The etch step (*O)Si(OH)3 + H2O(g) → *OH + Si(OH)4(g) (H2O breaking the last Si-O back bond; once the site has reacted with 2 H2O) on a-SiO2 surface with OH coverage of 4.1 nm⁻² (at the Si that starts bonded to O at 1.62, O at 1.63, O at 1.63 and O at 1.63 Å, whose 1.63 Å bond breaks, 1.45 nm² cell) was studied in HSE06-D3(BJ)//r2SCAN+rVV10 (remark: not checked against measurements; one patch of a glass that a learned potential made; one site of one small amorphous model; the surface is metastable, as it has a lower form), where its adsorption energy of the pre-reaction complex (negative if exothermic) equals -0.65 eV, its reaction energy from separated reactants to separated products equals 0.80 eV, its ΔE_rxn from isolated reactants to adsorbed products (before desorption) equals -0.01 eV and its desorption energy of the gas-phase product equals 0.80 eV. The reaction SiH3Cl(g) → SiH2Cl* + H* (dissociative adsorption) at two neighbouring rebonded atoms at a step's foot (bare Si and bare Si) on otherwise H-passivated Si(001)-2×1 surface with rebonded SB steps (4.73 nm² cell) was studied in HSE06-D3(BJ)//r2SCAN+rVV10 (remark: not checked against measurements), where its precursor-state adsorption energy before reaction (negative = bound) equals -0.46 eV and its overall reaction energy, from the separated reactants to the product equals -2.72 eV.